| Compound | Symmetry | System | Method | Remark | Specific surface energy [J/m2] |
|---|---|---|---|---|---|
| Co$_{4}$FeNi$_{4}$ | #139 | (1 1 0) slab | r²SCAN | - | 2.47 |
| Ba$_{2}$NbNpO$_{6}$ | #12 | (1 0 $\bar{1}$) slab | r²SCAN | - | 0.99 |
| La$_{3}$Pt$_{4}$Zn$_{7}$ | #71 | (1 2 3) slab | r²SCAN | - | 1.04 |
| HfN$_{4}$Ta$_{2}$ | #63 | (1 3 0) slab | r²SCAN | - | 1.65 |
| Pt$_{4}$Si$_{4}$Sr | #97 | (2 1 0) slab | r²SCAN | - | 1.15 |
| CdGa$_{2}$S$_{2}$Se$_{2}$ | #5 | (1 0 $\bar{1}$) slab | r²SCAN | - | 0.54 |
| GaGe$_{3}$Pd$_{4}$ | #6 | (1 0 1) slab | r²SCAN | - | 1.29 |
| LiNiNbO4 | P4322 | (110) surface | r²SCAN | - | 0.91 |
| Sn5Te6 | R-3m | (0001) surface | r²SCAN | - | 0.06 |
| CuIn$_{3}$Zr$_{5}$ | #189 | (0001) slab | r²SCAN | - | 1.59 |
| alpha-Na$_{2}$O$_{3}$Pt | - | (1 1 $\bar{3}$) slab | r²SCAN | may be polar | 1.47 |
| NiSi$_{24}$Ta$_{11}$ | #5 | (0 2 1) slab, spin polarization neglected | r²SCAN | - | 2.03 |
| Mg3Hg12TiS16 | I-43m | (310) surface | r²SCAN+rVV10 | perhaps lowered by a distortion | 0.41 |
| Mg7MnSc16O32 | P-43m | (100) surface | r²SCAN | - | 1.31 |
| Cu$_{2}$Si$_{2}$Th | #139 | (1 1 2) slab | r²SCAN | - | 1.50 |
| PdZr$_{2}$ | #227 | (1 1 1) slab | r²SCAN+rVV10 | - | 2.00 |